intermediate in the aqueous cleavage of the Si-N bond of Si(OPO(OH)2)(OH)2-NHSiH3 (a cluster model of nitride in phosphoric acid) by HF, 3 further explicit waters, etchant at 1 mol/L, associative path; at this point: adduct by B3LYP-D4/C-PCM => Si-N bond distance (bond to the leaving group) 1.947 Å, Si–F bond distance (new bond) 1.722 Å, bond angle between the newly attached and departing groups 178 deg
the first intermediate in the aqueous cleavage of the Si-N bond of Si(NHSiH3)F2-NHSiH3 (a cluster model of silicon nitride) by acid hydrolysis with H3O⁺, 3 further explicit waters, etchant at 1 mol/L, associative path; at this point: adduct by B3LYP-D4/C-PCM => Si-N bond distance (bond to the leaving group) 1.860 Å, Si–O bond distance (new bond) 1.725 Å, bond angle between the newly attached and departing groups 112 deg
first intermediate in the aqueous cleavage of the Si-N bond of Si(NH2)2F-NHSiH3 (a cluster model of silicon nitride) by water, 1 further explicit water, in pure water, associative path; at this point: adduct by B3LYP-D4/C-PCM => Si-N bond distance (bond to the leaving group) 1.735 Å, Si–O bond distance (new bond) 1.682 Å, bond angle between the newly attached and departing groups 119 deg
the first intermediate in the aqueous cleavage of the Si-N bond of Si(NH2)3-NHSi(NH2)3 (a cluster model of silicon nitride) by HF, 3 further explicit waters, etchant at 1 mol/L, associative path; at this point: adduct by B3LYP-D4/C-PCM => Si-N bond distance (bond to the leaving group) 1.751 Å, Si–F bond distance (new bond) 1.725 Å, bond angle between the newly attached and departing groups 92 deg
gaseous Si(NMe2)2(OiPr), name: bis(dimethylamido)(isopropoxo)silicon by ωB97X-D3(BJ) => Si–N distance (center to ligand) 1.723 Å, silicon–oxygen distance 1.660 Å, angle between two Si–N bonds 108 deg, smallest angle between Si–N and Si–O bonds at the same Si atom 103 deg, θ_max(N–Si–O) 116 deg
fourth transition state in the aqueous cleavage of the Si-N bond of SiF3-NHSi(OH)3 (a cluster model of silicon nitride) by HF with H3O⁺, 3 further explicit waters, etchant at 1 mol/L, its parts already together, associative path; at this point: Si-N breaks and H transfer by B3LYP-D4/C-PCM => Si-N bond distance (bond to the leaving group) 3.040 Å, magnitude of the imaginary vibrational frequency 55 cm-1
gas-phase protolysis Si(CH3)3(N(CH3)2) + N2H4 → Si(CH3)2(N(CH3)2)(NHNH2) + CH4 by ωB97X-D3(BJ) => Si-N bond length in the first product (bond formed by the reaction) 1.73 Å, MBO(Si–N) for the new bond in the first product 1.24, Hirshfeld stockholder charge on the first product's silicon atom 0.43 e, r_H–C (new bond in product 2) 1.10 Å, Mayer bond order of the new H-C bond in the second product 1.00
the seventh intermediate in the aqueous cleavage of the Si-N bond of Si(NH2)3-NHSi(CH3)3 (a cluster model of SiCN) by H3PO4, 3 further explicit waters, etchant at 1 mol/L, associative path; at this point: adduct by B3LYP-D4/C-PCM => Si-N bond distance (bond to the leaving group) 1.955 Å
the second intermediate in the aqueous cleavage of the Si-N bond of SiF3-NHSiH3 (a cluster model of silicon nitride) by NH3, 3 further explicit waters, etchant at 1 mol/L, associative path; at this point: adduct by B3LYP-D4/C-PCM => Si-N bond distance (bond to the leaving group) 1.962 Å, Si–O bond distance (new bond) 1.635 Å, bond angle between the newly attached and departing groups 88 deg
intermediate in the aqueous cleavage of the Si-N bond of Si(NH2)3-N(SiH3)2 (a cluster model of silicon nitride) by OH⁻, 3 further explicit waters, etchant at 1 mol/L, associative path; at this point: adduct by B3LYP-D4/C-PCM => Si-N bond distance (bond to the leaving group) 1.807 Å, Si–O bond distance (new bond) 1.847 Å, bond angle between the newly attached and departing groups 89 deg
second transition state in the aqueous cleavage of the Si-N bond of Si(OH)3-NHSiH3 (a cluster model of silicon nitride) by water (helped by NH4⁺), 3 further explicit waters, etchant at 1 mol/L, associative path; at this point: 2 H transfers by B3LYP-D4/C-PCM => Si-N bond distance (bond to the leaving group) 1.962 Å, magnitude of the imaginary vibrational frequency 1018 cm-1
transition state of the gas-phase reaction Si(CH3)3(NHSi(CH3)3) + SiF(OSiH3)3 → SiF(CH3)3 + Si(CH3)3(NHSi(OSiH3)3), singlet path; second reactant: a molecular model of a fluoride; surface modeled: silica by ωB97X-D3(BJ) => interatomic distance R(Si-N) of the incipient bond 1.79 Å, Mayer bond order of the incipient Si···N bond 0.91